Computed values

- Ge(100)-(2×1), with one Br on each dimer atom, etch step (*Ge)2(*GeBr)GeBr + MeOH(g) → (*Ge)2(*GeBr)Ge(OCH3) + HBr(g) (MeOH replacing Br), 1.28 nm² cell: RPBE//r2SCAN+rVV10 (remark: not checked against measurements) initial-state adsorption energy E_ad (negative for binding) 0.07 eV, E_rxn (non-interacting products minus non-interacting reactants) 0.72 eV, reaction energy from separated reactants to adsorbed products 0.89 eV, E_des of the gaseous product -0.17 eV
- α-cristobalite SiO2(101) with 4.9 single silanols per nm², reaction O-Mo(NtBu)2(NMe2)* + H2O → O-Mo(NtBu)(NHtBu)(NMe2)(OH)* (addition across a double bond; following O-H* + Mo(NtBu)2(NMe2)2 → O-Mo(NtBu)2(NMe2)* + HNMe2; the grafted Mo is bonded to one O of the surface), 1.63 nm² cell: ωB97M-V//r2SCAN+rVV10 (remark: not checked against measurements) pre-reaction adsorption energy, negative when bound -0.67 eV, energy of reaction, from isolated reactants to product -0.48 eV, ΔE_rxn from the separated reactants to the product, at the most favourable site found -0.64 eV